First-principles data

HSE06 on r2SCAN geometries gives an O atom (bonded to 3 In; 3.92 Å from the defect) at interstitial H (charge -1; as H on metal; nearest metals In at 1.8 Å, In at 1.9 Å, In at 2.9 Å, In at 3.2 Å and In at 3.3 Å) in amorphous indium-gallium oxide (3:1 In:Ga) (remark: such values missed their lab check; a learned potential made the glass; usually not the lowest form at this charge) a nuclear quadrupole coupling constant C_Q of ¹⁷O of 5.08 MHz. PBEsol on rescaled r2SCAN geometries gives a free-standing (101̄0) slab, 1.62 nm thick, of NbSi₂ in No. 180 (23 atomic planes, both surfaces truncated at the Si plane 0.66 Å above the next Si plane, current in the [12̄10] direction at 300 K) (remark: not checked against measurements) a ballistic electrical conductance per unit width with a rigid -0.2 eV shift of the Fermi level of 5.26 G₀/nm, a ballistic electrical conductance per unit width with a rigid -0.1 eV shift of the Fermi level of 4.68 G₀/nm, a ballistic electrical conductance per unit width with a rigid +0.1 eV shift of the Fermi level of 3.99 G₀/nm and a ballistic electrical conductance per unit width with a rigid +0.2 eV shift of the Fermi level of 4.60 G₀/nm. DFT (r2SCAN) predicts that an O atom (bonded to 3 In and 1 Ga; 2.64 Å from the defect) at interstitial H (charge +1; as a hydroxyl; nearest metals Ga at 2.5 Å, In at 2.6 Å, Ga at 2.6 Å, In at 2.7 Å and In at 2.8 Å) in a-InGaZnO (In:Ga:Zn = 3:2:1) (remark: such values missed their lab check; a learned potential made the glass) has a nuclear quadrupole coupling constant C_Q of ¹⁷O of 2.59 MHz and a η_Q of 0.59. DFT (PBEsol) gives Ba-doped antipolar orthorhombic Pbca Hf₀.₂₅Zr₀.₇₅O₂ with 3.12% Ba on the cation sites and 1.56% charge-compensating O vacancies on the O sites (no applied stress, one SQS realization with cell contents Zr₂₄Hf₇BaO₆₃) (remark: not checked against measurements) a relative energy with respect to the ferroelectric Pca2_1 phase of -12.7 meV per formula unit.